Computed values

Ga5As5H5IBr4 (space group Cm) by an independent-particle absorption spectrum (r²SCAN+rVV10, shifted to HSE06's gap) => calculated absorption onset relative to the band gap 0.33 eV, Δn(589 nm) 0.577, RI at 589 nm 2.69
Al3AsSe2S (space group Cm), (20-1) facet by r²SCAN+rVV10 => surface energy 0.75 J m-2
CaPt2AuB (space group Pmm2) by DFT-r2SCAN => volume per atom 16.4 A^3/atom
Cu3In (space group Pm-3m) by r²SCAN+rVV10 => magnetic moment 0.00 μ_B/atom
CsRb3Mg2I8 (space group Pm) by DFT-HSE06 => calculated Eg 4.58 eV
Os4Ga2Al2Ge3 (space group P-4c2) by DFT-r2SCAN => volume per atom 14.8 A^3/atom
Cs2RbHf3Ge3SbO16 (space group Cm), gap: HSE06, wavelength: 589, thickness: 500 by r²SCAN with independent particles and HSE06's gap, at 589 nm => sub-direct-gap refractive index n(589 nm) 1.64, optical birefringence at λ = 589 nm (provided ħω is below the direct bandgap) 0.009
MoTe (space group P63/m) by DFT-r2SCAN => volume per atom 29.1 A^3/atom